Calculated properties

* hexagonal Na3Sr3GaSb4 (P63mc): hybrid DFT (HSE06) E_f -0.85 eV/atom